Simulation summary

gaseous AsH2Et, name: ethylarsine by B2GP-PLYP-D3(BJ)//ωB97X-D3(BJ) -> vertical ionization energy 9.35 eV, IP_ad 8.74 eV